Simulation summary

When trigonal ordered Mg0.8Cd0.2Se [P3m1, no. 156] is calculated with r²SCAN, the formation energy per atom is -1.33 eV per atom.
We ran HSEsol on monoclinic LiGaSn2Se6 [Cc, no. 9] and found that its formation energy per atom is -0.62 eV per atom.
We ran r2SCAN+rVV10 on CaCdZn2Se4 [I-4] and found that its formation energy per atom is -1.06 eV per atom.
When β-Lu2Si2O7 is calculated with HSE, the formation energy per atom is -3.35 eV per atom.
When maricite-type AgMnVO4 is calculated with r2SCAN+U, the formation energy per atom is -1.89 eV per atom.
When monoclinic Ga4Al2O9 [C2/m, no. 12] is calculated with r²SCAN, the formation energy per atom is -2.49 eV per atom.
When LaIrO4 [P21/c] is calculated with r²SCAN, the formation energy per atom is -2.06 eV per atom.
We ran r2SCANh on NdTiTaO6 [Pna21] and found that its formation energy per atom is -3.49 eV per atom.
We ran r2SCAN+rVV10 on rhombohedral HoZnAsO [R-3m, no. 166] and found that its formation energy per atom is -2.07 eV per atom.
We ran r²SCAN on Al8BiP7 [F-43m] and found that its formation energy per atom is -0.59 eV per atom.
When Zr6AgIn [Pm-3] is calculated with r²SCAN, the formation energy per atom is -0.15 eV per atom.
We ran rev-vdW-DF2 on trigonal Nb2N [P-3m1, no. 164] and found that its formation energy per atom is -0.92 eV per atom. Experimentally, Nb2N (hexagonal, P63/mmc) has a formation enthalpy of -253.3 kJ/mol.
When Er2NCl2 [P-3m1] is calculated with rev-vdW-DF2, the formation energy per atom is -2.19 eV per atom.
We ran r2SCAN+rVV10 on trigonal LiSn4Te7 [P-3m1, no. 164] and found that its formation energy per atom is -0.33 eV per atom.
When Sc2N [R-3m] is calculated with rev-vdW-DF2, the formation energy per atom is -1.41 eV per atom.
We ran r²SCAN on triclinic ordered Hf0.75Ti0.25O2 [P-1, no. 2] and found that its formation energy per atom is -3.65 eV per atom.